Simulation summary

Crystal, Symmetry, System, Theory, Remark, Result
Mg-doped zinc-blende BeO (41.7% of cations replaced), -, "zero stress, one Be28Mg20O48 special quasirandom structure (SQS)", HSE06 on r²SCAN+rVV10 geometries, this method missed its lab check, calculated bandgap energy (counting any defect levels) 6.60 eV
"Be-doped BP (F-43m, 6.25% of B sites substituted, 2.7×10²¹ cm⁻³)", -, "periodically repeated neutral dopants, lattice constants fixed at the undoped r2SCAN values, no SOC", TASK on r²SCAN geometries, the same calculation in HSE06 missed its lab check, optical effective mass of holes m*_opt 0.412 m_0; ω_p (unscreened) 3.00 eV
reaction IrO(MeCp)* → IrO* + (MeCp)* on Ir(100), -, -, optB88-vdW//rev-vdW-DF2, "the same calculation in rev-vdW-DF2 missed its lab check; an adsorbate's ring lies on the surface, and has nearly left its metal", barrier height from the adsorbed reactant to the transition state 0.25 eV
amorphous In-Ga mixed oxide with a molar In-to-Ga ratio of 2:1, -, "Ga atom (bonded to 4 O at 1.81 to 1.89 Å), melt-quench model no. 8, without defects", r²SCAN with semicore states, such values missed their lab check; a learned potential made the glass, nuclear quadrupole coupling constant C_Q of ⁷¹Ga 23.9 MHz
O vacancy in the interfacial region between Al2O3 and the In-terminated InAs(001) substrate, -, "0.4 Å into the amorphous Al2O3 from interface 1, the upper cation-terminated (001) face of InAs against Al2O3, total charge 0, reaction: the O vacancy + H2 → 2 H on its cations", r²SCAN+rVV10, one path at one site in one model; the H2 is bound to the site; an end point may not be fully relaxed; may include a change elsewhere in the stack; not checked against measurements, "saddle-point energy relative to the neutral site and H2 at infinite separation 0.41 eV; E_FS − E(site⁰) − E(H2, gas) -0.49 eV"
lone nickel adatom on otherwise adsorbate-free β-Mo2N(001), -, -, r²SCAN+rVV10, this method missed its lab check on metal adatoms; the slab's magnetism may be an artefact, "adatom adsorption energy E_ads (gas-phase atom as zero, negative if bound) -4.049 eV"
single B atom adsorbed on bare Ge(100) in the p(2×2) asymmetric-dimer reconstruction, -, -, rev-vdW-DF2, "not checked against measurements; the adatom is metastable, as it's lower once it enters or rearranges the surface", "adatom adsorption energy E_ads (gas-phase atom as zero, negative if bound) -3.835 eV"
zinc-blende InP, F-43m, "O on P's site next to interstitial H, charge +1, spin 1/2, about C3v symmetry, nucleus: H with 1 O at 0.99 Å, part of the defect and with the most spin", HSE06, this charge is never the stable one, ¹H principal hyperfine coupling constant (smallest in magnitude) 19.2 MHz; ¹H A-tensor principal component of second-largest magnitude -35.7 MHz; ¹H principal hyperfine coupling constant (largest in magnitude) -35.7 MHz
"beryllium and germanium co-doped AlN, hexagonal BN-like polymorph with planarity enforced, 25% and 25% of cation sites respectively", -, "zero stress, one Al24Be12Ge12N48 special quasirandom structure (SQS)", r²SCAN+rVV10, -, effective number of nearest neighbors of N 3.7; mean interatomic distance from N to its bonded neighbors 1.858 angstrom
cubic Y2O3, "Ia-3, No. 206", "silicon–vacancy complex (Si_Y–V_O), charge +2, spin 1/2, on the Y site with 6 O at a mean 2.28 Å, about C1 symmetry, nucleus: O with 4 Y at 2.20 to 2.36 Å, 6.06 Å from the atom with the most spin", HSE06, -, ¹⁷O Fermi contact term -10.6 MHz; ¹⁷O dipolar hyperfine coupling T (A∥ = a_iso + 2T) -1.39 MHz; oxygen-17 quadrupole coupling constant (QCC) -0.73 MHz; η_Q 0.47; N↑ − N↓ in the atom's Voronoi cell 0.010 electrons; s-projected spin magnetization within the atom's PAW sphere 0.001 electrons
"gas-phase ligand-exchange intermediate (reactants Rh(CH3)3F3 + Al(CH3)3, products Rh(CH3)4F2 + Al(CH3)2F)", -, "doublet, whose only reacting bonds are the old Al-C and the new Al-F, off the path", ωB97X-D3(BJ), -, Hirshfeld charge of the first reactant fragment -0.27 e; α minus β electron population on the first reactant's atoms 0.01
monoclinic HfO2, -, "carbon–yttrium complex (C_O–Y_Hf), ground-state structure at each charge state q", DD-r²SCAN, the supercell may bias an open shell's anisotropy; not checked against measurements, "rate of change of formation energy with (001) in-plane biaxial tensile strain at charge 0 -260 meV/%; formation energy change per unit tensile strain under [100] uniaxial stress, defect charge 0 -121 meV/%"